First-principles data

## Ba2ThN2 (space group P-3m1), (11-21) surface
r²SCAN+rVV10 results
remark: perhaps lowered by a distortion
surface energy γ: 0.53 J m-2

## (1 1 1) orthorhombic BaThRu$_{4}$B$_{4}$ surface (space group F222, orthorhombic)
r2SCAN meta-GGA results
surface energy γ: 1.36 J m-2